clean Cu(111), reaction [C6H6N]* + Si(NCO)4 → NCO* + [C6H6N]Si(NCO)3 at a full inhibitor layer of aniline (bound by aniline → C6H6N* + ½ H2; 5.4 per nm²), supercell area 1.48 nm², p_gas = 10 Pa; transition-state theory on r²SCAN+rVV10 (remark: not checked against measurements; a higher saddle may lie on the way; a surface atom is drawn up, over an unknown barrier; an unconfirmed saddle; with estimated vibrations); Arrhenius activation energy for reaction from the adsorbed state (250 °C): 2.15 eV; log10 of the pre-exponential factor for the reaction from the adsorbed state in s⁻¹ at 250 °C: 11.8; log10 of the surface reaction rate constant relative to the adsorbed state, k in s⁻¹, T = 250 °C: -8.9; log10 of the backward rate constant (s⁻¹) at 250 °C: 3.8; log10 of the reaction probability at 250 °C: -23.4
clean Mo(110), reaction Mo(CO)6 → Mo(CO)5* + CO* at a full inhibitor layer of butanethiol (bound by BuSH → C4H9S* + ½ H2; 5.9 per nm²), supercell area 1.54 nm², p_gas = 10 Pa; transition-state theory on r²SCAN+rVV10 (remark: not checked against measurements; a higher saddle may lie on the way; from a constrained structure, not a true saddle; the inhibitors move aside, over an unknown barrier; the top is only an upper limit; the top may be a constrained point on the way into the layer; with estimated vibrations); Arrhenius activation energy for reaction from the adsorbed state (250 °C): 1.61 eV; log10 of the surface reaction rate constant relative to the adsorbed state, k in s⁻¹, T = 250 °C: -5.2; log10 of the reaction probability at 250 °C: -18.9
amorphous Si₂N₂O surface model with NH₂, OH and NH groups at respective areal densities of 1.7, 3.4 and 3.4 nm⁻², reaction Ru(dmbd)(CO)3 → Ru(dmbd)(CO)2* + CO (Ru(dmbd)(CO)3 = tricarbonyl(2,3-dimethylbutadiene)ruthenium), supercell area 1.18 nm², p_gas = 10 Pa; transition-state theory on r²SCAN+rVV10 (remark: this method missed its lab check on sticking probabilities; its edge-sharing tetrahedra may be unusually reactive; one patch of a glass that a learned potential made; the slab has a lower form); Arrhenius activation energy for reaction from the adsorbed state (250 °C): 1.66 eV; log10 of the pre-exponential factor for the reaction from the adsorbed state in s⁻¹ at 250 °C: 13.2; log10 of the surface reaction rate constant relative to the adsorbed state, k in s⁻¹, T = 250 °C: -2.8; log10 of the backward rate constant (s⁻¹) at 250 °C: 10.2; log10 of the reaction probability at 250 °C: -14.5
(2×1)-reconstructed Si₀.₅Ge₀.₅(100) with each dimer atom capped by one H, reaction Si-H* + MoF6 → Si-F* + MoHF5, supercell area 1.22 nm², p_gas = 10 Pa; transition-state theory on optB88-vdW//r²SCAN+rVV10 (remark: r2SCAN+rVV10 missed its lab check on sticking probabilities; an electron probably moves on adsorption; one random arrangement of the alloy; the path was followed in a higher electronic state); Arrhenius activation energy for reaction from the adsorbed state (250 °C): 0.97 eV; log10 of the surface reaction rate constant relative to the adsorbed state, k in s⁻¹, T = 250 °C: 1.7
SiO₂(101) in the α-cristobalite phase functionalized with Si-H groups at 4.9 nm⁻², reaction Mo(CO)6 → Mo(CO)5* + CO, supercell area 1.63 nm², p_gas = 10 Pa; transition-state theory on rev-vdW-DF2//r²SCAN+rVV10 (remark: this method missed its lab check on sticking probabilities; a lower path may exist; the saddle may be that of another motion); Arrhenius activation energy for reaction from the adsorbed state (250 °C): 1.60 eV; log10 of the surface reaction rate constant relative to the adsorbed state, k in s⁻¹, T = 250 °C: -2.0; log10 of the backward rate constant (s⁻¹) at 250 °C: 8.3; log10 of the reaction probability at 250 °C: -16.4
clean Rh(111), reaction MoCl5 → MoCl4* + Cl* at a full inhibitor layer of (dimethylamino)trimethylsilane (bound by SiMe3(NMe2) → SiC5H14N* + ½ H2; 2.0 per nm²), supercell area 0.99 nm², p_gas = 10 Pa; transition-state theory on optB88-vdW//r²SCAN+rVV10 (remark: not checked against measurements; an unconfirmed saddle; its electronic state is in doubt; r2SCAN+rVV10's magnetism here may be an artefact; the inhibitors move aside, over an unknown barrier; with estimated vibrations); Arrhenius activation energy for reaction from the adsorbed state (400 °C): 0.44 eV; log10 of the surface reaction rate constant relative to the adsorbed state, k in s⁻¹, T = 400 °C: 9.9; log10 of the backward rate constant (s⁻¹) at 400 °C: 12.8; log10(forward TOF / s⁻¹) at 400 °C, without the back reaction: 4.1
a-HfO₂ with a surface OH coverage of 6.7 per nm², reaction C5H9O2* + H2O → tBuCOOH + OH* at a full inhibitor layer of pivalic acid (bound by tBuCOOH + OH* → C5H9O2* + H2O; 3.3 per nm²), supercell area 1.19 nm², p_gas = 10 Pa; transition-state theory on HSE06-D3(BJ)//r²SCAN+rVV10 (remark: r2SCAN+rVV10 missed its lab check on layers' densities and losses; a higher saddle may lie on the way; includes a rearrangement of the surface; one patch of a glass that a learned potential made); Arrhenius activation energy for reaction from the adsorbed state (250 °C): 0.97 eV; log10 of the surface reaction rate constant relative to the adsorbed state, k in s⁻¹, T = 250 °C: 3.2
a-Si₃N₄ surface bearing 4.3 NH₂ groups and 4.3 NH groups per nm², reaction C8H18O3P* + H2O → OctPO3H2 + OH* at a full inhibitor layer of octylphosphonic acid (bound by OctPO3H2 + NH2* → PC8H18O3* + NH3; 4.3 per nm²), supercell area 1.16 nm², p_gas = 10 Pa; transition-state theory on rev-vdW-DF2//r²SCAN+rVV10 (remark: r2SCAN+rVV10 missed its lab check on layers' densities and losses; its edge-sharing tetrahedra may be unusually reactive; one patch of a glass that a learned potential made; the slab has a lower form); Arrhenius activation energy for reaction from the adsorbed state (250 °C): 0.95 eV; log10 of the surface reaction rate constant relative to the adsorbed state, k in s⁻¹, T = 250 °C: 4.1; log10 of the backward rate constant (s⁻¹) at 250 °C: 4.5; Arrhenius desorption energy E_des of the gaseous product, T = 250 °C: 1.73 eV; lg(k_des/s⁻¹) for gaseous product desorption, T = 250 °C: 5.2; log10 of the reaction probability at 250 °C: -12.9
pristine TiN(100), reaction Mo(cht)(CO)3 → C10H7MoO3* + H* (by C-H scission, on the surface's metal atoms; Mo(cht)(CO)3 = tricarbonyl(cycloheptatriene)molybdenum) at a full inhibitor layer of trimethoxy(propyl)silane (bound by Si(nPr)(OMe)3 → SiC5H13O2* + CH3O*; 1.7 per nm²), supercell area 1.78 nm², p_gas = 10 Pa; transition-state theory on rev-vdW-DF2//r²SCAN+rVV10 (remark: not checked against measurements; an unconfirmed saddle; with estimated vibrations); Arrhenius activation energy for reaction from the adsorbed state (250 °C): 1.91 eV; log10 of the surface reaction rate constant relative to the adsorbed state, k in s⁻¹, T = 250 °C: -5.3; log10 of the backward rate constant (s⁻¹) at 250 °C: 9.5; log10 of the reaction probability at 250 °C: -19.4
hydroxylated wurtzite ZnO(0001), with 5.6 bridging OH per nm², reaction MoO2Cl2 → MoO2Cl* + Cl* at a full inhibitor layer of (dimethylamino)trimethylsilane (bound by SiMe3(NMe2) + H* → SiC3H9* + C2H7N; 2.8 per nm²), less one molecule per cell,, 1.44 nm² cell, gas at 10 Pa; transition-state theory on HSE06-D3(BJ)//r²SCAN+rVV10 (remark: not checked against measurements; the polar slab has an unscreened field; with estimated vibrations); Arrhenius activation energy for reaction from the adsorbed state (400 °C): 0.50 eV; log10 of the surface reaction rate constant relative to the adsorbed state, k in s⁻¹, T = 400 °C: 9.5; log10 of the backward rate constant (s⁻¹) at 400 °C: 6.1; log10(forward TOF / s⁻¹) at 400 °C, without the back reaction: 4.2
clean NiSi(010) facet (space group No. 62 in the Pnma setting, shortest lattice vector b), reaction Ru(EtCp)2 → Ru(EtCp)* + EtCp* (Ru(EtCp)2 = bis(ethylcyclopentadienyl)ruthenium) at a full inhibitor layer of aniline (bound by aniline → C6H6N* + H*; 2.7 per nm²), less one molecule per cell,, supercell area 1.13 nm², p_gas = 10 Pa; transition-state theory on r²SCAN+rVV10 (remark: not checked against measurements; crowded by its periodic images; from a constrained structure, not a true saddle; the slab has a lower form; with estimated vibrations); Arrhenius activation energy for reaction from the adsorbed state (250 °C): 1.03 eV; log10 of the pre-exponential factor for the reaction from the adsorbed state in s⁻¹ at 250 °C: 13.0; log10 of the surface reaction rate constant relative to the adsorbed state, k in s⁻¹, T = 250 °C: 3.1
wurtzite CoO(0001) with 5.7 bridging OH per nm² (a model of cobalt's native oxide), reaction Ru(tmm)(CO)3 → Ru(tmm)(CO)2* + CO (Ru(tmm)(CO)3 = tricarbonyl(trimethylenemethane)ruthenium) at a full inhibitor layer of butylphosphonic acid (bound by BuPO3H2 → PC4H10O3* + H*; 2.8 per nm²), less one molecule per cell,, 1.40 nm² cell, gas at 10 Pa; transition-state theory on HSE06-D3(BJ)//r²SCAN+rVV10 (remark: not checked against measurements; an unconfirmed saddle; with estimated vibrations); Arrhenius activation energy for reaction from the adsorbed state (250 °C): 1.82 eV; log10 of the surface reaction rate constant relative to the adsorbed state, k in s⁻¹, T = 250 °C: -4.3; log10 of the reaction probability at 250 °C: -13.5
amorphous MoO3 with 4.1 OH per nm² (a model of molybdenum's native oxide), carrying the product of O-H* + Ru(dmpd)2 → O-Ru(dmpd)* + Hdmpd, reaction Ru(dmpd)* + H2 → RuH(dmpd)* + H* (with that H on an atom that held the fragment), supercell area 1.46 nm², p_gas = 10 Pa; transition-state theory on HSE06-D3(BJ)//r²SCAN+rVV10 (remark: not checked against measurements; from a constrained structure, not a true saddle; one patch of a glass that a learned potential made; the precursor's own reaction is doubtful; with estimated vibrations); Arrhenius activation energy for reaction from the adsorbed state (250 °C): 1.02 eV; log10 of the surface reaction rate constant relative to the adsorbed state, k in s⁻¹, T = 250 °C: 2.1; log10 of the backward rate constant (s⁻¹) at 250 °C: -2.5; log10(forward TOF / s⁻¹) at 250 °C, without the back reaction: -5.6
clean W(110), reaction Hf(NMe2)4 → C8H23HfN4* + H* (by C-H scission; Hf(NMe2)4 = tetrakis(dimethylamido)hafnium) at a full inhibitor layer of (dimethylamino)dimethyl(octyl)silane (bound by SiMe2(nOct)(NMe2) → SiC11H26N* + CH3*; 1.3 per nm²), supercell area 1.48 nm², p_gas = 10 Pa; transition-state theory on rev-vdW-DF2//r²SCAN+rVV10 (remark: not checked against measurements; its electronic state is in doubt; with estimated vibrations); Arrhenius activation energy for reaction from the adsorbed state (250 °C): 0.89 eV; log10 of the surface reaction rate constant relative to the adsorbed state, k in s⁻¹, T = 250 °C: -0.1; log10 of the backward rate constant (s⁻¹) at 250 °C: 6.3
silicon (100)-(2×1) surface in which every dimer carries one OH group and one hydrogen atom (OH always on the same side of the row), reaction Si-H* + MoCl5 → Si-Cl* + MoHCl4 at a full inhibitor layer of (dimethylamino)trimethylsilane (bound by SiMe3(NMe2) + H* → SiC3H9* + C2H7N; 3.4 per nm²), supercell area 1.18 nm², p_gas = 10 Pa; transition-state theory on r²SCAN+rVV10 (remark: not checked against measurements; from a constrained structure, not a true saddle; with estimated vibrations); Arrhenius activation energy for reaction from the adsorbed state (400 °C): 3.84 eV; log10 of the pre-exponential factor for the reaction from the adsorbed state in s⁻¹ at 400 °C: 12.5; log10 of the surface reaction rate constant relative to the adsorbed state, k in s⁻¹, T = 400 °C: -16.2; log10 of the reaction probability at 400 °C: -28.9
Ru(0001), with a full layer of H in fcc hollows, reaction Hf(NEtMe)4 → C12H31HfN4* + H* (by C-H scission; Hf(NEtMe)4 = tetrakis(ethylmethylamido)hafnium), 1.01 nm² cell, gas at 10 Pa; transition-state theory on r²SCAN+rVV10 (remark: this method missed its lab check on sticking probabilities; another reaction may be faster; crowded by its periodic images); Arrhenius activation energy for reaction from the adsorbed state (250 °C): 0.99 eV; log10 of the pre-exponential factor for the reaction from the adsorbed state in s⁻¹ at 250 °C: 12.4; log10 of the surface reaction rate constant relative to the adsorbed state, k in s⁻¹, T = 250 °C: 2.8; log10 of the backward rate constant (s⁻¹) at 250 °C: 7.5; log10 of the reaction probability at 250 °C: -5.3
a-Al₂O₃ with a surface OH coverage of 7.2 per nm², reaction O-H* + MoO2Cl2 → O-MoO2Cl* + HCl at a full inhibitor layer of butylsilane (bound by SiH3(nBu) + H* → SiC4H11* + H2; 2.7 per nm²), less one molecule per cell,, supercell area 1.11 nm², p_gas = 10 Pa; transition-state theory on optB88-vdW//r²SCAN+rVV10 (remark: not checked against measurements; a higher saddle may lie on the way; an unconfirmed saddle; one patch of a glass that a learned potential made; the slab has a lower form; with estimated vibrations); Arrhenius activation energy for reaction from the adsorbed state (400 °C): 0.40 eV; log10 of the surface reaction rate constant relative to the adsorbed state, k in s⁻¹, T = 400 °C: 10.3; log10 of the backward rate constant (s⁻¹) at 400 °C: 11.2; log10 of the reaction probability at 400 °C: -2.6
O-Ru(C₅H₅)(CO)₂*-bearing amorphous Ta₂O₅ (4.7 OH per nm²) from O-H* + Ru(C5H5)(C2H5)(CO)2 → O-Ru(C₅H₅)(CO)₂* + C₂H₆, reaction Ru(C5H5)(CO)2* + H2 → RuH(C5H5)(CO)2* + H* (with that H on an atom that held the fragment, and then RuC7H6O2 leaves to the gas), supercell area 1.27 nm², p_gas = 10 Pa; transition-state theory on rev-vdW-DF2//r²SCAN+rVV10 (remark: not checked against measurements; one patch of a glass that a learned potential made; the slab has a lower form); Arrhenius activation energy for reaction from the adsorbed state (250 °C): 1.27 eV; log10 of the surface reaction rate constant relative to the adsorbed state, k in s⁻¹, T = 250 °C: -0.6; log10 of the backward rate constant (s⁻¹) at 250 °C: -1.2; Arrhenius desorption energy E_des of the gaseous product, T = 250 °C: 0.79 eV; lg(k_des/s⁻¹) for gaseous product desorption, T = 250 °C: 11.1; log10 of the reaction probability at 250 °C: -13.8
bare C54-TiSi2(001), reaction C2H3O2* + H2O → AcOH + OH* at a full inhibitor layer of acetic acid (bound by AcOH → C2H3O2* + H*; 3.2 per nm²), 1.57 nm² cell, gas at 10 Pa; transition-state theory on rev-vdW-DF2//r²SCAN+rVV10 (remark: r2SCAN+rVV10 missed its lab check on layers' densities and losses; includes a rearrangement of the surface; the slab has a lower form); Arrhenius activation energy for reaction from the adsorbed state (250 °C): 0.55 eV; log10 of the surface reaction rate constant relative to the adsorbed state, k in s⁻¹, T = 250 °C: 7.2
hydroxylated ZrO₂(-111) in the monoclinic phase, with 4.5 bridging OH/nm², reaction O-H* + Zr(NMe2)4 → O-Zr(NMe2)3* + HNMe2 (Zr(NMe2)4 = tetrakis(dimethylamido)zirconium) at a full inhibitor layer of acetylacetone (enol) (bound by Hacac + OH* → C5H7O2* + H2O; 3.0 per nm²), supercell area 1.33 nm², p_gas = 10 Pa; transition-state theory on r²SCAN+rVV10 (remark: not checked against measurements; the inhibitors move aside, over an unknown barrier; with estimated vibrations); Arrhenius activation energy for reaction from the adsorbed state (250 °C): 2.58 eV; log10 of the pre-exponential factor for the reaction from the adsorbed state in s⁻¹ at 250 °C: 6.8; log10 of the surface reaction rate constant relative to the adsorbed state, k in s⁻¹, T = 250 °C: -18.0; log10 of the backward rate constant (s⁻¹) at 250 °C: 12.7; log10 of the reaction probability at 250 °C: -31.6